Calculated properties

CaFe2BiO6 [R3] by PBEsol (remark: doubtful) -> second-order elastic constant C44 68.05 GPa, Voigt-Reuss-Hill Poisson ratio ν_VRH 0.303
KScSeTe [R3m] by PET-OMAD-S+D3(BJ) (machine-learned potential) -> second-order elastic constant C44 31.71 GPa, Voigt-Reuss-Hill Poisson ratio ν_VRH 0.245, aggregate compressional wave velocity VP 4.133 km/s, transverse elastic wave velocity in the polycrystal 2.402 km/s, Debye temperature from elastic wave velocities 265.7 K
Br₅Cs₂In [I4mm] by PET-OMat-S+D3(BJ) (machine-learned potential) -> second-order elastic constant C44 3.45 GPa, maximum phonon frequency at Γ (simulation cell) 208.9 1/cm, Voigt-Reuss-Hill Poisson ratio ν_VRH 0.355, aggregate compressional wave velocity VP 1.947 km/s, transverse elastic wave velocity in the polycrystal 0.923 km/s, Debye temperature from elastic wave velocities 89.35 K
CdInSbSe [R3m] by PBEsol -> second-order elastic constant C44 15.49 GPa, Voigt-Reuss-Hill Poisson ratio ν_VRH 0.326, aggregate compressional wave velocity VP 3.501 km/s, transverse elastic wave velocity in the polycrystal 1.779 km/s, Debye temperature from elastic wave velocities 188.0 K